Computed values

With r²SCAN+rVV10, we obtain for a free-standing (100) film of 6 cation layers cut from non-polar orthorhombic (Pbcn) Hf0.5Zr0.5O2 (indexed on a 4.9 × 5.7 × 5.2 Å cell, Hf and Zr in alternate planes, at -3% biaxial strain, bare) (remark: not checked against measurements; it may have no barrier to the lower form; only metastable; the k-mesh can miss a band edge) an ionisation energy (face with the higher vacuum level) of 7.18 eV, an ionisation energy (face with the lower vacuum level) of 6.92 eV, an electron affinity (face with the higher vacuum level) of 3.50 eV and an electron affinity (face with the lower vacuum level) of 3.24 eV.